Q: What does r2SCAN+rVV10 give for SnBi3Sb6 (R-3m)?
A: The shear modulus of elasticity is 19 GPa and the E is 48 GPa.

Task: estimate the Boltzmann equation in r2SCAN result for ScAl2V8(BO3)11 (R32) (temperature: 300) (remark: without scattering by spins).
Answer: average lattice thermal conductivity at 300 K from the Boltzmann transport equation with r2SCAN 17.07 W/mK

Q: What does r2SCAN, for the best-conducting or the mean polarisation give for Ti3MoC3 (Cmcm) (remark: above a zero of ε1 at 1.56 eV that is too damped to count)?
A: The ħω_p of the lowest plasmon (most conductive polarisation or polarisation average) is 22.65 eV.

Q: What does r²SCAN give for the (11-20) facet of CaGdCoNi3 (R3m)?
A: The surface energy γ is 1.42 J/m².

Q: What does r²SCAN give for Ta6Si5 (Ibam)?
A: The shear modulus of elasticity is 118 GPa and the E is 300 GPa.

Q: What does HSE06 give for Ca5In2Sb2P4 (Pbam)?
A: The calculated energy gap is 0.43 eV.

Q: What does HSE06 give for ScIrSe3 (Pnma)?
A: The calculated smallest direct band-gap energy Eg,dir is 1.19 eV.

Task: estimate the r2SCAN+D4 result for GeSeS (Pmmn).
Answer: calculated EP at the smallest direct gap 0.39 eV

Q: What does r²SCAN give for ordered Hf0.5Ti0.5O2 (I41/amd)?
A: The theoretical density is 6.66 g/cc and the formation energy with respect to competing phases is 115 meV per atom.
Experiment gives Hf0.5Ti0.5O2 (Pbcn) a density of 7.21 g/cm³.

Task: estimate the r²SCAN result for Sc2CoBe3 (R-3m).
Answer: largest atomic magnetic moment 1.20 Bohr magnetons, volume magnetization μ0M 0.12 T, magnitude of the spin polarization at the Fermi level 3 % and lowest energy among non-FM spin configurations, referenced to FM 65 meV per magnetic atom

Q: What does r2SCAN+D4 give for the (10-10) facet of NiAs-type titanium monoselenide?
A: The surface energy γ is 1.00 J/m².

Q: What does r2SCAN+U give for LiCu3Hf2O6 (P63/mcm)?
A: The theoretical density is 7.02 g/cc and the formation energy with respect to competing phases is 47 meV per atom.

Q: What does HSE06 with spin-orbit coupling give for HgAlSbTe (Pmm2)?
A: The HSE06+SOC band gap is 0.23 eV, the HSE06 spin splitting at the valence band maximum is 67 meV, the linear-in-k spin-splitting parameter of the valence band edge from HSE06 is 3.24 eV Å, the proportion of Rashba-type spin texture at the VB edge calculated with HSE06 is 74 %, the single-axis spin fraction at the valence band edge in HSE06 is 94 % and the overall weight of one spin axis in the VB-edge spin texture with the HSE06 hybrid functional is 90 %.

Task: estimate the PBEsol result for ThBeB3 (P4/mbm).
Answer: enthalpy of formation -0.45 eV/atom

Task: estimate the r2SCAN+rVV10 result for the (11-20) facet of WMo3Se2S6 (P3m1).
Answer: surface energy γ 2.04 J/m²

Task: estimate the r²SCAN result for the (110) surface of BaAgCuSiTe4 (I-4).
Answer: surface energy γ 0.34 J/m²